pair of neutral O and Bi atoms in vacuum, ΔE = E_pair − ΣE_atom, lowest electronic state identified | scalar-relativistic CCSD(T) (remark: not checked against measurements; lacks spin-orbit coupling, which matters here) | interaction energy (0.9 Å apart) 134.4 eV | interaction energy (1 Å apart) 84.38 eV | interaction energy (1.1 Å apart) 51.95 eV | interaction energy (1.2 Å apart) 30.21 eV | interaction energy (1.3 Å apart) 16.31 eV | interaction energy (1.4 Å apart) 7.618 eV
the reaction Si2* → 2 Si* on Ru(10-15) | harmonic transition-state theory on optB88-vdW//rev-vdW-DF2 (remark: the same calculation in rev-vdW-DF2 missed its lab check on barriers; an adsorbate's atoms are at most weakly bonded to each other) | log10 of the forward rate constant in s⁻¹ (200 °C) 6.2 | log10 of the forward rate constant in s⁻¹ (300 °C) 7.3 | log10 of the forward rate constant in s⁻¹ (400 °C) 8.2
LaCu2Ge2 (No. 139), r²SCAN geometry | PBEsol + Boltzmann transport with a constant mean free path (remark: the same calculation in r2SCAN missed its lab check) | ordinary weak-field Hall coefficient at 295 K (negative if electron-like) (field along a) 4.46 ×10⁻¹⁰ m³/C | ordinary weak-field Hall coefficient at 295 K (negative if electron-like) (field along c) 1.40 ×10⁻¹⁰ m³/C | ordinary weak-field Hall coefficient at 295 K (negative if electron-like) (averaged over directions) 3.44 ×10⁻¹⁰ m³/C
reaction IrO* → Ir* + O* on Ir(111) precovered with 7.8 O per nm², 1.03 nm² of surface per periodic cell | harmonic transition-state theory on optB88-vdW//rev-vdW-DF2 (remark: the same calculation in rev-vdW-DF2 missed its lab check on clean surfaces' barriers; may be too fast, as any rise to the separated fragments isn't counted) | log10 of the forward rate constant in s⁻¹ (200 °C) -13.2 | log10 of the forward rate constant in s⁻¹ (300 °C) -8.7 | log10 of the forward rate constant in s⁻¹ (400 °C) -5.6
Mo(NH3)Br2(ad) → Mo(HBr)(NH2)Br(ad) step on the Mo/N termination of β-Mo2N(001) | RPBE//rev-vdW-DF2 | activation barrier from the adsorbed reactant 1.84 eV
the gas-phase dissociative ionization e⁻ + BMe3(PH3) → BMe2(PH3) + CH3⁺ + 2 e⁻ | r2SCAN-D4//ωB97X-D3(BJ) (remark: not checked against measurements) | thermochemical threshold energy at 0 K 13.30 eV
amorphous In-Ga oxide (In:Ga = 1:2), Ga atom (neighbours O at 1.83, 1.84 and 1.90 Å; H at 1.79 Å; nearest metal Ga at 2.97 Å; 1.79 Å from the defect) with the most spin in its sphere at an O vacancy holding two H (charge +1; as H2; the missing O was bonded to 4 Ga; nearest metals Ga at 1.9 Å, Ga at 2.2 Å, Ga at 2.3 Å, Ga at 2.3 Å and Ga at 3.3 Å) | LAK on r2SCAN geometries (remark: a learned potential made the glass; this form is never the stable one in HSE06) | net s spin on the atom (in its PAW sphere) 0.095 electrons | net p spin on the atom (in its PAW sphere) 0.102 electrons | net d spin on the atom (in its PAW sphere) 0.008 electrons
amorphous Si3N4 with NH2 and NH surface densities of 4.3 and 4.3 nm⁻², respectively, Zr atom (bonded to 4 Cl, and to 2 N of the surface) of intact adsorbed ZrCl4, coverage = 0.86/nm2 | HSE06 ΔSCF on r2SCAN+rVV10 geometries (remark: not checked against measurements; one small patch, and a learned potential made the glass; the surface is metastable, as it has a lower form; less sure, as electrons probably drifted into a level that the hole pulls down; less sure for a transition metal in a compound) | core-level Zr 3d5/2 binding-energy shift (relative to Zr bonded to 4 Cl in gaseous ZrCl4) -3.07 eV
reaction NiCp(NO)* → Ni(cyclo[CCHCHCHCH])(NO)* + H* on Ni/Si-terminated NiSi(111) | RPBE//rev-vdW-DF2 | activation barrier from the adsorbed reactant 1.93 eV | energy of the transition state relative to the gas-phase reactant 0.60 eV
O vacancy near the amorphous Al2O3/amorphous SiO2 interface, distance to interface 2 = 3.0 Å, in a-SiO2, Si coordination number 2 | HISS (remark: one site in one model; shallow levels aren't counted) | stable charge with the Fermi level at the VBM of amorphous Al2O3 2 e | stable charge with the Fermi level at the CBM of amorphous Al2O3 0.00 e
OH-covered SiO2 (101) surface (α-cristobalite model) with 4.9 (Si-O)3Si-OH groups per nm², etch step (*O)3Si(OH) + HF(g) + MeOH(g) → (*O)3SiF + CH3OH(g) + H2O(g) (HF replacing OH, with MeOH as the proton's relay), simulation cell with a 1.63 nm² cross-section parallel to the surface | r2SCAN+rVV10 (remark: this method missed its lab check on barriers) | activation barrier (from the adsorbed state) 0.90 eV | transition-state energy (relative to the separated reactants) -0.56 eV | reverse barrier (from the adsorbed products) 0.91 eV | overall barrier (largest rise from any state to a later one, desorption included) 1.13 eV
a-Al2O3 slab with 7.2 surface OH per nm², reaction [C2H3O2]* + Mo(MeCp)(CO)2(NO) → [C2H3O2]Mo(MeCp)(CO)(NO)* + CO (Mo(MeCp)(CO)2(NO) = dicarbonyl(methylcyclopentadienyl)(nitrosyl)molybdenum) at a full inhibitor layer of acetic acid (bound by AcOH + OH* → C2H3O2* + H2O; 5.4 per nm²), cell footprint 1.11 nm² | optB88-vdW//r2SCAN+rVV10 (remark: not checked against measurements; from a constrained structure, not a true saddle; one patch of a glass that a learned potential made; the reference layer relaxed to a lower form; the slab has a lower form) | transition-state energy (relative to the separated reactants) 0.77 eV | activation barrier (from the adsorbed state) 1.61 eV
a-Y2Si2O7, reaction Si-O + H2O → Si-OH + H-O of one molecule with one Si-O bond, attack on Si with 4 O ligands, at one bond of length 1.57 Å selected for a low TS, leaving O attached to 1 Si and 1 Y at 139° relative to the bond | r2SCAN+rVV10 (remark: barely checked against measurements; a learned potential made the glass; other bonds change too; probably about 0.2 eV too low, to judge by coupled cluster on molecules; the search is unsure in glasses with a metal; the highest of 2 saddles; includes the molecule's move from another atom, where it may react more easily; the attacked bond doesn't fully break; a higher saddle may lie on the way) | activation barrier (from the molecule's lowest state beside the bond) 1.07 eV
SiIOC(CH3)(CHC(CH3)(O))(ads) → SiOC(CH3)(CHC(CH3)(O))(ads) + I(ads) on CoSi(100) (Co/Si-terminated) | rev-vdW-DF2 | Si-I distance in the transition state (breaking bond) 6.05 Å | magnitude of the transition state's imaginary frequency (rigid slab) 41 cm-1 | net Bader charge on the adsorbate in the transition state -0.90 e | zero-point correction to the forward barrier -0.01 eV
cation–anion codoped Pca2₁ ZrO2 (La on 3.12% of cation sites, F on 1.56% of anion sites), zero pressure, one Zr31LaO63F SQS | r2SCAN+rVV10 | effective coordination number of La 7.0 | mean bond length of La 2.362 Å | effective coordination number of Zr 6.7 | mean bond length of Zr 2.148 Å | effective coordination number of O 3.4 | mean bond length of O 2.149 Å
amorphous mixed oxide of indium, gallium and zinc in the atomic proportions 5:1:3, In atom (bonded to 6 O; 3.31 Å from the defect) at an O vacancy (charge +2; the missing O was bonded to 2 In, 1 Ga and 1 Zn; nearest metals In at 2.3 Å, In at 2.3 Å, Zn at 2.5 Å, Ga at 2.9 Å and In at 3.3 Å) | r²SCAN (remark: such values missed their lab check, which had only other elements; a learned potential made the glass; the structure isn't a minimum in HSE06; includes a lasting rearrangement of the glass) | quadrupole coupling C_Q of ¹¹⁵In -156 MHz | field-gradient asymmetry η 0.68
the reaction cyclo[CH(SiH2)CHCHCHCH]* → cyclo[CH(SiH)CHCHCHCH]* + H* on Si-terminated TiSi(210) (axes b < c < a) | RPBE//rev-vdW-DF2 (remark: not checked against measurements) | reaction energy (each species adsorbed separately) 0.11 eV
carbon ingress at the stepped (321) face of molybdenum, C areal density 1.8 nm⁻², initial state: most stable surface site, final state: most stable subsurface site no deeper than 2.15 Å | rev-vdW-DF2 | overall barrier (without zero-point energy) 1.78 eV | zero-point correction to the barrier -0.01 eV | rate prefactor (300 °C) 6.6e+12 s⁻¹
WF6/In0.5Ga0.5As(110), clean surface, molecular adsorbate, areal density 0.69 nm⁻² | HSE06-D3//r2SCAN+rVV10 (remark: the same calculation in r2SCAN+rVV10 missed its lab check; the alloy is an ordered stand-in) | adsorption energy (negative if bound) -0.73 eV
SiO2 on Si(001) (model 2), Si atom (bonded to 1 H at 1.49 Å and 3 Si at 2.27 to 2.33 Å; 1.2 Å into the Si from the interface) in a stack | HSE06 ΔSCF (remark: atoms' shifts narrowly missed their lab check; one small model of the interface; the frozen core made Si's shifts 12% too large in test molecules) | core-level Si 2p binding-energy shift (relative to the mean line inside the Si) -0.01 eV
gas-phase ligand-exchange reaction Pt(CH2CHCH2)2 + AlCl3 → Pt(CH2CHCH2)Cl + Al(CH2CHCH2)Cl2 | CCSD(T)//ωB97X-D3(BJ) (remark: not checked against measurements) | reaction enthalpy at 298 K 123.5 kJ/mol
Si–N bond cleavage by H3PO4 together with H3O⁺ in the silicon nitride cluster model SiF3-NHSiH3 in aqueous solution, with 3 extra water molecules treated explicitly, 1 mol L⁻¹ preassembled etchant, via an associative pathway | ωB97M-V/SMD//B3LYP-D4 (remark: this method missed its lab check) | electronic energy of the reactant complex relative to the separated reactants -36.4 kJ/mol | electronic energy of the first transition state relative to the separated reactants (Si-O forms) -36.9 kJ/mol | electronic energy of the first intermediate relative to the separated reactants (adduct) -49.6 kJ/mol | electronic energy of the second transition state relative to the separated reactants (H transfer) -32.9 kJ/mol | electronic energy of the second intermediate relative to the separated reactants (adduct) -80.1 kJ/mol | electronic energy of the third transition state relative to the separated reactants (Si-O forms and H transfer) -64.6 kJ/mol
hydroxylated monoclinic HfO2(-111) surface (2.3 terminal OH/nm², 2.3 bridging OH/nm²), O atom (in C3H9HfO3; bonded to C and Hf, and to Hf of the surface; one of 2 alike) of the adsorbed product of the step O-H* + Hf(OMe)4 → O-Hf(OMe)3* + MeOH, coverage = 0.76/nm2 | PBEsol ΔSCF on r2SCAN+rVV10 geometries (remark: not checked against measurements; the product may have lower forms) | core-level O 1s binding-energy shift (relative to O bonded to C and Hf in gaseous Hf(OMe)4) 0.01 eV
hydroxylated (-111) facet of m-ZrO2 bearing 2.3 terminal and 2.3 bridging OH groups plus 2.3 adsorbed H2O per nm², surface O atom (bonded to 4 Zr; 3.2 Å below the surface's top heavy atom; one of 6 alike) | r2SCAN ΔSCF on r2SCAN+rVV10 geometries (remark: its lab check passed, but had no case like this) | core-level O 1s binding energy (from the vacuum level, calibrated to one measured line) 534.93 eV | core-level O 1s binding-energy shift (relative to the substrate's own line) 0.43 eV | initial-state part of the O 1s shift (relative to the substrate's own line) 0.23 eV | final-state (screening) part of the O 1s shift (relative to the substrate's own line) 0.20 eV